orthorhombic ordered GeS0.5Te0.5 (space group Pmc21), nanosheet, 1-layer slab by r2SCAN+rVV10 → cleavage energy 0.45 J/m2
LaAcS4, (010)-oriented film, around 8 Å in thickness, indices relative to the ordered structure's axes, outermost Ac exchanged for Sc by HSE → ionization energy 5.27 eV
monoclinic Sb5Se5S2 (space group C2/m), (100) surface, 19.7 Å thick layer by r²SCAN (remark: doubtful: it includes the strain energy of another functional's geometry) → surface energy 0.26 J/m2
orthorhombic ordered Sn0.25Si0.75 (space group Pmmn), neutral Sn-site vacancy, Sn-rich limit, 32-atom supercell by HSE (remark: doubtful: it includes the strain energy of another functional's geometry) → defect formation energy 3.76 eV
In6AlSb7 (space group P1), neutral In vacancy (site 2 of 6), 28-atom cell by GGA-PBEsol → theoretical gap between filled and empty levels 0.000 eV
orthorhombic AgAuSr (space group Pnma), Ba atom occupying a Sr lattice site, 1/8 substitution by r²SCAN → lattice constant a 7.638 Å, lattice constant b 4.763 Å, lattice constant c 8.322 Å, mean distance from the doped site to its 16 nearest neighbours 3.589 Å, change in volume per atom 1.365 %
tetragonal Mn4TiTe4 (space group I4/m) by MACE-MPA-0 (machine-learned potential) → elastic constant C44 26.18 GPa, highest zone-centre vibration of the computed cell 205.0 cm⁻¹, energy of mixing from Ti5Te4 and Mn5Te4 in the I4/m structure -34.14 meV/atom, Poisson's ratio (Hill average) 0.268, longitudinal speed of sound in a polycrystal 3.296 km/s, transverse speed of sound in a polycrystal 1.855 km/s
IrPt (space group I41/amd), (001) surface, 3.9 Å film by HSE → theoretical band gap 0.00 eV